Simulation summary

| formula | symmetry | case | theory | remark | energy per atom referenced to the P3̄m1 atomic arrangement [meV per atom] |
|---|---|---|---|---|---|
| hexagonal Mo₃CrN₄ | P6̄m2 | P3m1-ordered, unlike-pair fraction 6% | DFT (r2SCAN) | doubtful: it includes the strain energy of another functional's geometry | 1.301 |